Computed values

Within SevenNet-0 (machine-learned potential), Hf2TiCN2 [P-3m1] is found to have an incompressibility of 306 GPa.